[DFT (r2SCAN)] ZnGeO3 (Ibam, No. 72): computed band gap = 2.86 eV
[DFT-LDA] (11-20) Nb2C surface (P-3m1, No. 164), 4.7 Å slab: computed band gap = 0.00 eV [experiment: bulk NbC0.5 (alloy, orthorhombic): band gap = 0 eV (a metal, no gap)]